First-principles data

[HSE06] TlCuZnSe2 in I-4m2: calculated bandgap = 1.38 eV
[HSE06 with spin-orbit coupling] Tl2MgSc4S8 in #10: calculated bandgap = 1.51 eV
[DD-r2SCANH with spin-orbit coupling] K2BiScTe4 in #166: calculated bandgap = 1.03 eV
[HSEsol] ordered LiIn0.5Ga0.5Te2 in #82: calculated bandgap = 2.47 eV
[GW (G0W0@r2SCAN)] YWN3 in #40, start: r²SCAN: calculated bandgap = 2.43 eV
[HSE06] KLu2F7 in Cmmm: calculated bandgap = 8.59 eV
[r2SCAN] LiPtIn in Fdd2: calculated bandgap = 0.00 eV
[HSE06] NaCuTe in P4/nmm: calculated bandgap = 1.74 eV
[HSE06] LuOF in P21/c: calculated bandgap = 6.38 eV
[HSE06 with spin-orbit coupling] CsCaBi in P4/nmm: calculated bandgap = 1.14 eV
[r2SCAN] Tl4CuO2I2 in #72: calculated bandgap = 1.10 eV
[r2SCAN] Cs2BiInBr6 in #87: calculated bandgap = 1.17 eV